| Formula | Symmetry | Case | Theory | Remark | Result |
|---|---|---|---|---|---|
| Ni2GaSb | Pmn21 | (100) surface, 5.5 Å film | PBEsol | - | surface formation energy 1.40 J/m^2 |
| PbSn2SSe2 | P3m1 | Bi substituting for Sn (next to 3 S and 3 Se), 12.5% Bi | r²SCAN | doubtful: the cells may differ in a second way, such as a distortion that only some of them made, so their differences needn't come from the stated change | lattice constant c 10.39 angstrom; ΔV/V (per-atom volumes) 1.298 % |